Simulation summary

Q: What does r2SCAN+D3(BJ) give for Ag3Sr5 (space group No. 69)?
A: The DOS within ~0.4 eV of EF is 0.671 states/eV per atom.

Task: estimate the optB86b-vdW result for Cu substituting for Co in W2RhCo (space group I4/mmm) (1 in 8).
Answer: DOS within ~0.4 eV of EF 0.642 states/eV per atom

Task: estimate the HSE06 result for In2Pt4YCa (space group No. 187).
Answer: DOS within ~0.4 eV of EF 0.370 states/eV per atom

Q: What does PBEsol give for Te_P× in La2PTe (space group No. 160) (cell size N_atoms = 28)?
A: The DOS within ~0.4 eV of EF is 0.499 states/eV per atom.

Task: estimate the PBEsol result for V_F× in AgF (space group No. 194) (cell size N_atoms = 36).
Answer: DOS within ~0.4 eV of EF 0.061 states/eV per atom

Q: What does r2SCAN+D3(BJ) give for Mo3NbS4Se4 (space group No. 25)?
A: The DOS within ~0.4 eV of EF is 0.317 states/eV per atom.

Q: What does HSE06 give for O_i× in ordered Hf0.2Zr0.8C (space group No. 12) (cell size N_atoms = 30)?
A: The DOS within ~0.4 eV of EF is 0.117 states/eV per atom.

Task: estimate the OFR2 result for Zr8Cu2FeNi (space group P422).
Answer: DOS within ~0.4 eV of EF 1.264 states/eV per atom

Task: estimate the LDA result for Zr2Pd4ZnAl (space group P-3m1).
Answer: DOS within ~0.4 eV of EF 0.588 states/eV per atom

Q: What does HSE06 give for a neutral Ru vacancy in RuNiGe4 (space group Fmmm) (24-atom cell)?
A: The DOS within ~0.4 eV of EF is 0.307 states/eV per atom.

Q: What does N12 give for Co substituting for Fe in Fe2O3 (space group R-3c) (1 in 16)?
A: The DOS within ~0.4 eV of EF is 1.037 states/eV per atom, the spin polarization around the Fermi energy is -41.14 %, the net spin magnetization integrated over the cell is 31.78 μ_B and the maximum site-projected spin moment is 3.295 μ_B.

Task: estimate the r2SCAN+SOC result for V_La× in CuLaMg (space group No. 189) (cell size N_atoms = 27).
Answer: DOS within ~0.4 eV of EF 0.812 states/eV per atom

Task: estimate the PBEsol result for V_Ta× (12-fold site) in IrTa7 (space group No. 200) (cell size N_atoms = 32).
Answer: DOS within ~0.4 eV of EF 0.855 states/eV per atom

Q: What does r2SCAN give for Co substituting for Ir (site 2 of 3) in WIr2Rh (space group Amm2) (1 in 16)?
A: The DOS within ~0.4 eV of EF is 0.611 states/eV per atom.

Q: What does WC give for In_Ti× in InTi4CuSe8 (space group No. 119) (cell size N_atoms = 28)?
A: The DOS within ~0.4 eV of EF is 0.487 states/eV per atom, the spin polarization around the Fermi energy is 48.95 %, the net spin magnetization integrated over the cell is 5.397 μ_B and the maximum site-projected spin moment is 0.790 μ_B.

Task: estimate the AM05 result for Si substituting for Al in Ag7Al (space group Fm-3m) (1 in 4).
Answer: DOS within ~0.4 eV of EF 0.249 states/eV per atom

Task: estimate the PBEsol result for vanadium at the Mn position in MnTe2 (space group No. 205) (1/8 substitution).
Answer: DOS within ~0.4 eV of EF 0.837 states/eV per atom, spin polarization around the Fermi energy -63.93 %, net spin magnetization integrated over the cell 10.72 μ_B and maximum site-projected spin moment 2.007 μ_B

Task: estimate the PBEsol result for Re_Si (next to 6 Co and 3 Ti) in CoTiSi (space group No. 157) (1/9 substitution).
Answer: DOS within ~0.4 eV of EF 0.816 states/eV per atom

Task: estimate the rVV10 result for TaW2MoS8 (space group Cm) (remark: doubtful: it relaxed to a cell whose proportions differ from the given one's by over 8%).
Answer: DOS within ~0.4 eV of EF 0.276 states/eV per atom

Task: estimate the r2SCAN result for Nb_Ti in Ir5TiMg2B2 (space group No. 127) (1/4 substitution).
Answer: DOS within ~0.4 eV of EF 0.189 states/eV per atom

Q: What does HSE06 give for V_Al× (18-fold site) in AlCrZrC (space group No. 187) (cell size N_atoms = 32)?
A: The DOS within ~0.4 eV of EF is 0.270 states/eV per atom, the spin polarization around the Fermi energy is 7.21 %, the net spin magnetization integrated over the cell is 16.24 μ_B and the maximum site-projected spin moment is 2.422 μ_B.

Task: estimate the SOGGA11 result for C_N in Hf6NO (space group No. 148) (1/4 substitution).
Answer: DOS within ~0.4 eV of EF 0.559 states/eV per atom

Task: estimate the AM05 result for D019 Co3Mo.
Answer: DOS within ~0.4 eV of EF 0.929 states/eV per atom, spin polarization around the Fermi energy -2.57 % and maximum site-projected spin moment 0.278 μ_B

Task: estimate the r2SCAN result for In_Bi (5-fold site) in Bi2Ag2Ba (space group No. 67) (1/12 substitution) (remark: doubtful).
Answer: DOS within ~0.4 eV of EF 0.322 states/eV per atom